First-principles data

CaCd2 in P63/mmc
functional: DFT (r2SCAN)
formation energy from the elements: -0.37 eV per atom

Sr2AgIn4Al3 in P-4m2
functional: DFT (r2SCAN)
reflectance at a wavelength of 450 nm: 62 %
reflectance at a wavelength of 550 nm: 61 %
reflectance at a wavelength of 633 nm: 56 %
reflectance at a wavelength of 650 nm: 56 %

monoclinic PdSe2Ti in No. 12
functional: r2SCAN+rVV10
number of 4d electrons per palladium atom in filled states: 9.3
occupied Pd 4d band centre relative to the VBM: -2.22 eV
number of 3d electrons per titanium atom in filled states: 2.8
occupied Ti 3d band centre relative to the VBM: -2.33 eV
number of 4p electrons per selenium atom in filled states: 4.5
occupied Se 4p band centre relative to the VBM: -3.30 eV

hexagonal C2PV4Zn in No. 187
functional: DFT (r2SCAN)
average volume per atom: 11.5 Å³/atom

MgIn5 in P4/mmm
functional: DFT (r2SCAN)
ρ_calc: 6.58 g/cm³

Ir2Te2BrCl in Pmm2
functional: r2SCAN+rVV10
average volume per atom: 24.4 Å³/atom

In3Ga4 in I4/mmm
functional: DFT (r2SCAN)
PDOS(EF) of indium 5s orbitals per eV per atom of In: 0.13
PDOS(EF) of indium 5p orbitals per eV per atom of In: 0.26
PDOS(EF) of gallium 4s orbitals per eV per atom of Ga: 0.11
PDOS(EF) of gallium 4p orbitals per eV per atom of Ga: 0.27

hexagonal ordered Mg0.5Zn1.5Ni in No. 191
functional: DFT (r2SCAN)
number of 3d electrons per nickel atom in filled states: 9.1
Ni 3d-band center vs. EF (occupied states): -1.84 eV
number of 3d electrons per zinc atom in filled states: 10
Zn 3d-band center vs. EF (occupied states): -7.52 eV